Computed values

## α-cristobalite SiO2(101) with 4.9 single silanols per nm², band of the Si-O stretch of OH bonded to Si (mixed with the motion of the slab's own bonds; bend of OH bonded to Si; 2 modes per cell) at the reacting site before the step O-SiMe3* + InMe3 → O-InMe2* + SiMe4 (earlier: SiMe3(NMe2) binds at O-H and loses NMe2 as HNMe2), 1.6 nm² cell
r²SCAN+rVV10 results
remark: such values missed their lab check in r2SCAN+rVV10
harmonic vibrational frequency (intensity-weighted average): 971 1/cm
harmonic wavenumber after deuteration (H → D): 939 1/cm